DFT results

hydroxylated (0001) surface of wurtzite ZnO with 5.6 bridging OH groups per nm², surface Zn atom (bonded to 4 O; 1.3 Å below the adsorbate-free surface's top heavy atom; one of 2 alike) beside intact adsorbed AlCl3, surface coverage 0.92 nm⁻² by HSE06 ΔSCF on r2SCAN+rVV10 geometries (remark: its lab check passed, but had no case like this; the slab has an unscreened polarization field; partly dissociated, with a bond stretched by over 18%; the slab's own field lowers the top's lines by roughly 0.2 eV against the substrate's; at best metastable, as a reacted form is lower; a bond of the surface opens) → Zn 2p3/2 CLS relative to the substrate component 0.70 eV